DFT results

r2SCAN meta-GGA run on Li2Se2O5 in C2 finished: formation energy = -1.35 eV per atom; vs observed: Li2Se2O5 (phase not stated): formation enthalpy = -1310.9 kJ/mol (298 K, solution calorimetry)